4H-carborundum, complex of a substitutional phosphorus impurity at the carbon site and a silicon-on-carbon antisite by HSE06 (remark: shallow levels aren't counted) -> most positive stable charge state 2 e, most negative stable charge state 1 e